Computed values

According to AM05, Pd₃Pt₃GeSi₂ (P6̄) (in the Pd₃Ni₃GeSi₂ lattice) (remark: doubtful) has a near-Fermi-level density of states (DOS, window half-width ≈ 0.2 eV) of 0.175 states/eV per atom.
At the TPSS level, HfTaN₂ (P6̄m2) shows a near-Fermi-level density of states (DOS, window half-width ≈ 0.2 eV) of 0.329 states/eV per atom and a mean magnitude of the group velocity on the Fermi surface of 4.891 10⁵ m/s.
At the PBEsol level, Cu (copper) shows a near-Fermi-level density of states (DOS, window half-width ≈ 0.2 eV) of 0.296 states/eV per atom, a mean magnitude of the group velocity on the Fermi surface of 10.98 10⁵ m/s, a polycrystalline shear modulus in the Voigt-Reuss-Hill approximation of 58.59 GPa, a Hill Young's modulus EH of 157.1 GPa, an elastic tensor component C11 of 204.3 GPa and an elastic tensor component C44 of 91.67 GPa. In the lab, it shows a shear modulus of 47 GPa (298 K), a Young's modulus of 120 GPa (hard drawn), a C11 of 168.3 GPa (fcc) and a C44 of 75.8 GPa (fcc, single crystal, 298 K).
At the PBE level, FeCo₉ (P6̄m2) shows a near-Fermi-level density of states (DOS, window half-width ≈ 0.2 eV) of 0.950 states/eV per atom, a DOS spin polarization near EF of -62.99 % and a highest spin magnetic moment among all atomic sites of 2.388 Bohr magnetons.